Computed values

Co2Pd in P-62m, #189, (10-10) surface, 11.7 Å film
functional: PBEsol
net magnetic moment: 1.32 μB/atom

MnCo4Ga3 in R-3m, Ge substituting for Ga (14-fold site), 1 in 12
functional: OFR2
remark: doubtful: it includes the strain energy of another functional's geometry
substitution energy: 0.11 eV

InSiTe3 in P-31m, Ca substituting for In, 1 in 6
functional: r²SCAN
calculated widest gap near the Fermi level: 0.823 eV
calculated gap between filled and empty levels: 0.000 eV

YRhZn, (10-10)-oriented film, about 12 Å thick (on the ordered crystal's own axes), with Ir for the outermost Rh
functional: optB88-vdW
work function: 3.38 eV

Ta2WMoO11 in R3m, #160, Zr replacing Ta (Zr_{Ta}) (site 2 of 2), 1 in 4
functional: LDA
net spin moment of the cell: 0.999 μB
largest spin moment on one atom: 0.215 μB

rocksaline MgMoN2, Ga replacing Mg (Ga_{Mg}), 1 in 8
functional: r²SCAN
lattice constant a: 2.909 Å
lattice constant c: 10.57 Å
mean distance from the doped site to its 6 nearest neighbours: 2.123 Å
change in volume per atom: 0.432 %

YMnFeSi2 in I-4m2, (100) surface, 3.8 Å film
functional: PBEsol
work function: 4.01 eV

CaV2O5 in Pmmn, #59, Fe replacing vanadium (Fe_{V}), 1 in 8
functional: r²SCAN+rVV10
remark: not the ground state; doubtful: it includes the strain energy of another functional's geometry
substitution energy: 3.36 eV